Computed values

1. bixbyite In$_{2}$O$_{3}$, interstitial C (C$_\text{i}$), charge +4, no free-carrier scattering: r2SCAN + T-matrix and Boltzmann transport (remark: this method missed its lab check on dopants that give free carriers; the defect's scattering is probably a little low; rough, as it's largely extrapolated to long waves) phononic thermal conductivity at 300 K with 1 × 10²¹ defects per cubic centimetre 4.25 W/(m K)
2. ZnTe (space group F-43m), O on Te's site, neutral, O relaxed off the site: HSE06 (partly with r2SCAN force constants) + T-matrix and Boltzmann transport (remark: the same calculation in r2SCAN missed its lab check) lattice contribution to the thermal conductivity at 300 K with 1 × 10¹⁷ defects per cm³ 17.9 W/(m K), lattice thermal conductivity at 300 K for a defect concentration of 1 × 10¹⁸ cm⁻³ 17.5 W/(m K), lattice thermal conductivity (LTC) with 1 × 10^19 defects/cm^3 at T = 300 K 14.9 W/(m K), lattice thermal conductivity κ$_{L}$ (300 K, 1e20 defects/cm³) 8.14 W/(m K), phononic thermal conductivity at 300 K with 1 × 10²¹ defects per cubic centimetre 2.78 W/(m K)
3. monoclinic ZrO2 (space group P21/c), Fe on Zr's site, charge -1, 5 unpaired electrons, no free-carrier scattering, 1e20 defects/cm³, averaged over directions: PBEsol (partly with r2SCAN force constants) + T-matrix and Boltzmann transport (remark: the same calculation in r2SCAN missed its lab check on dopants that give free carriers; the defect's scattering is probably a little low; leaves out scattering by the defect's spin or reorientation; the host's anharmonic force constants fit less well than usual) κ$_{L}$ (300 K, boundary MFP 20 nm) 4.69 W/(m K), κ$_{L}$ (300 K, boundary MFP 100 nm) 6.62 W/(m K), κ$_{L}$ (300 K, boundary MFP 1000 nm) 8.55 W/(m K)
4. ZnInGaO$_{4}$ (space group R3m, rhombohedral), interstitial As (As$_\text{i}$), ordered model, charge +3, no free-carrier scattering, 1e20 defects/cm³, averaged over directions: r2SCAN + T-matrix and Boltzmann transport (remark: this method missed its lab check on dopants that give free carriers; the defect's scattering is probably a little low; the real, disordered material conducts heat much less well; rough, as an atom is too loosely held to be harmonic) κ$_{L}$ (300 K, boundary MFP 20 nm) 4.12 W/(m K), κ$_{L}$ (300 K, boundary MFP 100 nm) 6.10 W/(m K), κ$_{L}$ (300 K, boundary MFP 1000 nm) 8.69 W/(m K)
5. β-SiC, Ga on the C site (GaC), charge +1, 2 unpaired electrons, no free-carrier scattering, 1e20 defects/cm³: r2SCAN + T-matrix and Boltzmann transport (remark: this method missed its lab check on dopants that give free carriers; leaves out scattering by the defect's spin or reorientation; may not be converged in the phonon mesh; rough, as its electronic state depends on the k-points) lattice thermal conductivity κ$_{L}$ at 300 K in the mass-only approximation for defect scattering 244 W/(m K)
6. monoclinic HfO$_{2}$ (space group P2$_{1}$/c, monoclinic), interstitial Mg (Mg$_\text{i}$), charge +2, no free-carrier scattering, 1e20 defects/cm³, averaged over directions: HSE06 (partly with r2SCAN force constants) + T-matrix and Boltzmann transport (remark: the same calculation in r2SCAN missed its lab check on dopants that give free carriers; the defect's scattering is probably a little low; the host's anharmonic force constants fit less well than usual) lattice thermal conductivity at 300 K with defect scattering from force-constant changes only (defect mass neglected) 10.8 W/(m K)
7. zinc-blende GaAs, interstitial Co (Co$_\text{i}$), charge +1, 2 unpaired electrons, no free-carrier scattering: HSE06 (partly with r2SCAN force constants) + T-matrix and Boltzmann transport (remark: the same calculation in r2SCAN missed its lab check on dopants that give free carriers; the defect's scattering is probably a little low; leaves out scattering by the defect's spin or reorientation) lattice contribution to the thermal conductivity at 300 K with 1 × 10¹⁷ defects per cm³ 46.2 W/(m K), lattice thermal conductivity at 300 K for a defect concentration of 1 × 10¹⁸ cm⁻³ 46.0 W/(m K), lattice thermal conductivity (LTC) with 1 × 10^19 defects/cm^3 at T = 300 K 44.6 W/(m K), lattice thermal conductivity κ$_{L}$ (300 K, 1e20 defects/cm³) 35.8 W/(m K), phononic thermal conductivity at 300 K with 1 × 10²¹ defects per cubic centimetre 17.9 W/(m K)
8. zinc-blende GeSi (space group F-43m), O on Ge's site, ordered model, charge -1, 1 unpaired electron, O relaxed off the site, like an interstitial beside a vacancy, no free-carrier scattering: r2SCAN + T-matrix and Boltzmann transport (remark: this method missed its lab check on dopants that give free carriers; leaves out scattering by the defect's spin or reorientation; the real, disordered material conducts heat much less well) lattice contribution to the thermal conductivity at 300 K with 1 × 10¹⁷ defects per cm³ 127 W/(m K), lattice thermal conductivity at 300 K for a defect concentration of 1 × 10¹⁸ cm⁻³ 119 W/(m K), lattice thermal conductivity (LTC) with 1 × 10^19 defects/cm^3 at T = 300 K 81.9 W/(m K), lattice thermal conductivity κ$_{L}$ (300 K, 1e20 defects/cm³) 33.0 W/(m K)
9. wurtzite InN (space group P6$_{3}$mc, hexagonal), C on the In site (CIn), charge +1, C relaxed off the site, no free-carrier scattering, averaged over directions: HSE06 (partly with r2SCAN force constants) + T-matrix and Boltzmann transport (remark: the same calculation in r2SCAN missed its lab check on dopants that give free carriers; the defect's scattering is probably a little low; rough, as it's largely extrapolated to long waves; from a small supercell, whose images affect the defect strongly; rough, as an atom is too loosely held to be harmonic) phononic thermal conductivity at 300 K with 1 × 10²¹ defects per cubic centimetre 4.37 W/(m K)
10. cubic ZnSe, Si on the Se site (SiSe), neutral, 2 unpaired electrons, 1e20 defects/cm³: r2SCAN + T-matrix and Boltzmann transport (remark: this method missed its lab check; leaves out scattering by the defect's spin or reorientation; rough, as its electronic state depends on the k-points) κ$_{L}$ (300 K, boundary MFP 20 nm) 3.25 W/(m K), κ$_{L}$ (300 K, boundary MFP 100 nm) 5.29 W/(m K), κ$_{L}$ (300 K, boundary MFP 1000 nm) 7.16 W/(m K)
11. wurtzite ZnO (space group P6$_{3}$mc, hexagonal), Mn on the Zn site (MnZn), charge +1, 4 unpaired electrons, no free-carrier scattering, averaged over directions: r2SCAN + T-matrix and Boltzmann transport (remark: this method missed its lab check on dopants that give free carriers; the defect's scattering is probably a little low; leaves out scattering by the defect's spin or reorientation) lattice contribution to the thermal conductivity at 300 K with 1 × 10¹⁷ defects per cm³ 48.1 W/(m K), lattice thermal conductivity at 300 K for a defect concentration of 1 × 10¹⁸ cm⁻³ 47.9 W/(m K), lattice thermal conductivity (LTC) with 1 × 10^19 defects/cm^3 at T = 300 K 46.2 W/(m K), lattice thermal conductivity κ$_{L}$ (300 K, 1e20 defects/cm³) 36.3 W/(m K), phononic thermal conductivity at 300 K with 1 × 10²¹ defects per cubic centimetre 16.8 W/(m K)
12. wurtzite AlN, Ni on the Al site (NiAl), charge -1, 2 unpaired electrons, no free-carrier scattering, 1e20 defects/cm³, averaged over directions: PBEsol (partly with r2SCAN force constants) + T-matrix and Boltzmann transport (remark: the same calculation in r2SCAN missed its lab check on dopants that give free carriers; leaves out scattering by the defect's spin or reorientation; from a small supercell, whose images affect the defect strongly; sensitive to a small gap between the defect's levels) lattice thermal conductivity κ$_{L}$ at 300 K in the mass-only approximation for defect scattering 201 W/(m K)
13. α-Ga$_{2}$O$_{3}$ (space group R-3c, rhombohedral), Ni on the Ga site (NiGa), charge -1, 2 unpaired electrons, no free-carrier scattering, 1e20 defects/cm³, averaged over directions: PBEsol (partly with r2SCAN force constants) + T-matrix and Boltzmann transport (remark: the same calculation in r2SCAN missed its lab check on dopants that give free carriers; the defect's scattering is probably a little low; leaves out scattering by the defect's spin or reorientation) κ$_{lat}$ at 300 K with the defect modeled as a pure force-constant perturbation 15.0 W/(m K)
14. beta-Si$_{3}$N$_{4}$ (space group P6$_{3}$/m, hexagonal), Bi on the Si site (BiSi), charge -1, Bi relaxed off the site, like an interstitial beside a vacancy, no free-carrier scattering, 1e20 defects/cm³, averaged over directions: PBEsol (partly with r2SCAN force constants) + T-matrix and Boltzmann transport (remark: the same calculation in r2SCAN missed its lab check on dopants that give free carriers; the defect's scattering is probably a little low; this method makes the pure crystal's conductivity far too high) κ$_{lat}$ at 300 K with the defect modeled as a pure force-constant perturbation 71.8 W/(m K)
15. c-Si, interstitial Pd (Pd$_\text{i}$), neutral, 1e20 defects/cm³: r2SCAN + T-matrix and Boltzmann transport (remark: this method missed its lab check; rough, as an atom is too loosely held to be harmonic) lattice thermal conductivity at 300 K with defect scattering from force-constant changes only (defect mass neglected) 78.9 W/(m K)
16. c-BAs, interstitial Cl (Cl$_\text{i}$), charge +1, no free-carrier scattering, 1e20 defects/cm³: HSE06 (partly with r2SCAN force constants) + T-matrix and Boltzmann transport (remark: the same calculation in r2SCAN missed its lab check on dopants that give free carriers; from a small supercell, whose images affect the defect strongly; rough, as an atom is too loosely held to be harmonic) lattice thermal conductivity at 300 K with defect scattering from force-constant changes only (defect mass neglected) 148 W/(m K)